Calculated properties

When the (110) Zr4Ni4GaGe2As surface [I-42m] (without spin polarization) is calculated with r²SCAN (remark: may be polar), the γ_surf is 2.19 J m-2.
We ran r²SCAN on Lu3As2Se [Immm] and found that its cell volume per atom is 22.6 Å^3/atom.
When Li5B6C6 [P-31m] is calculated with r²SCAN, the net spin moment is 0.00 μ_B/atom.
We ran strained cells' levels (r2SCAN, without spin-orbit coupling) on Li6LaSb3 [R-3m] (temperature: 900, bands: hse06, carriers: electrons, doping: 19) and found that its deformation potential constant E1 for electrons is 2.4 eV.